An O atom (bonded to 2 Ga and 1 Zn; to 1 In, 2 Ga and 1 Zn without the defect; 2.80 Å from the defect) at an O vacancy (charge 0; the missing O was bonded to 1 In, 1 Ga and 1 Zn; nearest metals In at 1.6 Å, Ga at 1.6 Å, Zn at 2.7 Å, Zn at 3.1 Å and Ga at 3.4 Å) in amorphous-phase InGaZnO<sub>4</sub> was studied in HSE06 on r2SCAN geometries (remark: such values missed their lab check; a learned potential made the glass), where its NQCC C_Q for ¹⁷O equals -3.95 MHz.